{"formula": "single Mo adatom on the Cu(111) surface whose outermost layer is one-quarter Mg", "xc": "r2SCAN+rVV10", "remark": "the added element's arrangement is assumed", "distance to the closest Cu atom at the transition state for the easiest surface hop [Å]": 2.43, "adatom z coordinate at the saddle point of the easiest hop, with the clean surface's topmost atom at z = 0 [Å]": 1.57, "Bader charge at the saddle point for the most favorable hop [e]": -0.04, "magnitude of the adatom's Hirshfeld spin moment at the transition state of the lowest-barrier hop [Bohr magnetons]": 4.35}